According to HSE06, a (001)-oriented surface of RbZnI3 (C2/m) (11.7 Å film) has a mean distance to the nearest neighbour of 2.828 Å, a distance between the film's outermost nuclei of 9.076 Å and a shortest distance between two atoms of 2.565 Å.
According to r2SCAN, the (110) surface of Mg2C (Fm-3m) (11.5 Å film) has a mean distance to the nearest neighbour of 2.289 Å, a distance between the film's outermost nuclei of 9.620 Å and a shortest distance between two atoms of 2.226 Å.
According to r2SCAN, a (001)-oriented surface of PbVO3Cl (Pnma) (3.6 Å film) has a mean distance to the nearest neighbour of 2.013 Å, a distance between the film's outermost nuclei of 4.119 Å and a shortest distance between two atoms of 1.577 Å.
According to HSE06+D3, a free-standing 2D crystal of At (Cmce) (4 layers) has a mean distance to the nearest neighbour of 2.934 Å, a height between the outermost atoms of 12.20 Å and a mean spacing of the layers of 4.066 Å.
According to r2SCAN, a (10-10)-oriented surface of YScSb2 (P-3m1) (14.5 Å film) has a mean distance to the nearest neighbour of 2.965 Å, a distance between the film's outermost nuclei of 13.27 Å and a shortest distance between two atoms of 2.893 Å.
At the r2SCAN level, the (10-11) surface of Ru2IrO6 (P-3m1) (11.2 Å film) shows a mean distance to the nearest neighbour of 2.056 Å, a distance between the film's outermost nuclei of 10.10 Å and a shortest distance between two atoms of 2.031 Å.
At the PBEsol level, a (100)-oriented surface of Sc2Cr2CSi2 (C2/m) (12.7 Å film) shows a mean distance to the nearest neighbour of 2.138 Å, a distance between the film's outermost nuclei of 11.85 Å and a shortest distance between two atoms of 1.823 Å.
At the r2SCAN level, the (100) surface of MgHfZn (P4/nmm) (8.0 Å film) shows a mean distance to the nearest neighbour of 2.807 Å, a distance between the film's outermost nuclei of 6.729 Å and a shortest distance between two atoms of 2.704 Å.
According to r2SCAN, a (010)-oriented surface of Sc7Ge2Te2 (Imm2) (20.6 Å film) has a mean distance to the nearest neighbour of 2.781 Å, a distance between the film's outermost nuclei of 19.41 Å and a shortest distance between two atoms of 2.633 Å.
According to r2SCAN, a (110)-oriented surface of Ge3C2 (Imm2) (8.1 Å film) has a mean distance to the nearest neighbour of 2.017 Å, a distance between the film's outermost nuclei of 8.181 Å and a shortest distance between two atoms of 1.906 Å.
According to r2SCAN, the (001) surface of Zr2TiN2 (C2/m) (11.3 Å film) has a mean distance to the nearest neighbour of 2.065 Å, a distance between the film's outermost nuclei of 9.990 Å and a shortest distance between two atoms of 1.875 Å.
At the r2SCAN level, a (101)-oriented surface of FeCu2Al4 (I4/mmm) (3.8 Å film) shows a mean distance to the nearest neighbour of 2.438 Å, a distance between the film's outermost nuclei of 2.616 Å and a shortest distance between two atoms of 2.420 Å.